{"formula": "the aqueous cleavage of the B-N bond of B(OH)2-NHB(NH2)2 (a cluster model of boron nitride) by HF", "case": "3 further explicit waters, etchant at 1 mol/L, associative path", "xc": "r2SCAN-D4/SMD//B3LYP-D4", "remark": "this method missed its lab check", "free energy of the pre-reaction complex with respect to the isolated reactants at 25 °C [kJ mol⁻¹]": 2.0, "activation free energy from the separated reactants to the first transition state (B–F bond formation) at 25 °C [kJ mol⁻¹]": 54.6, "Gibbs free energy of the intermediate (adduct) relative to the separated reactants at 25 °C [kJ mol⁻¹]": -12.4, "G(TS2) − G(separated reactants) for the B–N bond-breaking step at 25 °C [kJ mol⁻¹]": 6.3, "Gibbs free energy change from the separated reactants to the product complex at 25 °C [kJ mol⁻¹]": -18.4}
{"formula": "Si–O bond cleavage in SiF3-OSi(OH)F2 (a cluster model of SiO2) by H3PO4 in aqueous solution", "case": "associative pathway, 3 additional explicit waters, etchant concentration 1 mol/L", "xc": "ωB97M-V/SMD//B3LYP-D4", "remark": "this method missed its lab check", "free energy of the pre-reaction complex with respect to the isolated reactants at 25 °C [kJ mol⁻¹]": 2.7, "ΔG for forming the first intermediate, an adduct, from the separate reactants at 25 °C [kJ mol⁻¹]": -11.9, "ΔG‡(TS2) with respect to the separated reactants for Si–O bond formation at 25 °C [kJ mol⁻¹]": 12.2, "ΔG of the second intermediate vs. separated reactants (adduct, 25 °C) [kJ mol⁻¹]": 8.9, "Gibbs free energy of TS3 (Si-O bond cleavage and H transfer) relative to the separated reactants at 25 °C [kJ mol⁻¹]": 35.7, "Gibbs free energy change from the separated reactants to the product complex at 25 °C [kJ mol⁻¹]": 22.3}